Calculated properties

2H-WSe<sub>2</sub> [P6<sub>3</sub>/mmc], O-P pair (O<sub>Se</sub>–P<sub>Se</sub>), 2H polytype, at the measured lattice, charge -1, C3v symmetry, local vibrational mode: the highest of 5 / r²SCAN / kinetic energy distribution (KED) fraction for the O atom in the defect: 0.89 / kinetic energy distribution (KED) fraction for the P atom in the defect: 0.07 / vibration angle of the defect's O atom with respect to the c-axis: 1 deg
antipolar orthorhombic (Pbca) Hf0.5Zr0.5O2 with Y on 12.5% of the cation sites and F on 6.25% of the anion sites, stress-free, one quasi-random Hf14Zr14Y4O60F4 cell / r²SCAN+rVV10 / effective number of nearest neighbors of O: 3.4 / mean O bond length: 2.148 Å / effective number of nearest neighbors of F: 2.9 / mean F bond length: 2.229 Å
pristine (110) surface of rutile SnO<sub>2</sub>, ordered monolayer of the phosphonic acid C4H11O3P (R-PO(OH)2 → RPO3H* + H*, R = butyl, H* on a surface anion), 3.11 molecules/nm², 2 per cell / rev-vdW-DF2 (remark: not checked against measurements; sensitive to the slab's thickness; a proton has passed between the heads, so the equation gives their average form) / reaction energy per molecule relative to the uncoated surface and gas-phase molecules (negative = favorable): -3.51 eV / ΔE<sub>rxn</sub> per unit area (vs uncoated surface + gas, negative if exothermic): -10.9 eV/nm²
SiO<sub>2</sub>/Si(001), regular Si-Si bond with added H (charge -1; 0.3 Å into the amorphous SiO2 from the interface; nearest its centre are Si at 1.4 Å, Si at 1.8 Å and O at 1.9 Å) in a stack / PBEsol on HSE06 geometries (remark: atoms' shifts narrowly missed their lab check; one small model of the interface; the passivant doesn't stay bonded at the defect) / change in initial-state O 1s binding energy caused by the defect at one atom 4.9 Å from its centre: -0.25 eV
ferroelectric LiNbO<sub>3</sub>, interstitial N atom / HSE (remark: a lower state may be missing; the host's gap is unsure; this method missed its lab check) / (-/3-) transition level below the conduction band: 0.79 eV
monoclinic ZrO<sub>2</sub>, Nb-vacancy pair (Nb<sub>Zr</sub>–V<sub>O</sub>), charge -2, spin 1/2, on the O site with 4 Zr at a mean 2.21 Å, about C1 symmetry, nucleus: Zr with 6 O at 2.11 to 2.24 Å, 3.12 Å from the atom with the most spin / PBEsol on HSE06 geometries (remark: hardly checked against measurements for such a metal; the isotropic part is numerically unsure by about 3 MHz; the isotropic part lacks core polarization) / isotropic component of the ⁹¹Zr hyperfine tensor: -6.01 MHz
gas-phase protolysis TiHCpCl2 + H2 → TiH2CpCl + HCl / transition-state theory with Eckart tunneling on CCSD(T)//ωB97X-D3(BJ) (remark: the same calculation in ωB97M-V missed its lab check on rates; its basis overbinds saddles with such heavy atoms, so the barrier is probably too low) / log10 k at 100 °C (high-pressure limit, k in cm³ molecule⁻¹ s⁻¹): -35.9 / log10 k at 200 °C (high-pressure limit, k in cm³ molecule⁻¹ s⁻¹): -30.7 / log10 k at 300 °C (high-pressure limit, k in cm³ molecule⁻¹ s⁻¹): -27.3 / log10 k at 400 °C (high-pressure limit, k in cm³ molecule⁻¹ s⁻¹): -24.9
amorphous 1:1:2 indium-gallium-zinc oxide, mean spectrum of 8 random O atoms, non-defective cell, melt-quench realization 8, spectrum broadened by 1 eV, photon energies calibrated using the experimental ZnO peak / r²SCAN with a full core hole (remark: not checked against measurements; a learned potential made the glass) / cross section at the 1st of 2 maxima in the O K-edge NEXAFS spectrum: 0.85 Mb / cross section at the 2nd of 2 maxima in the O K-edge NEXAFS: 0.78 Mb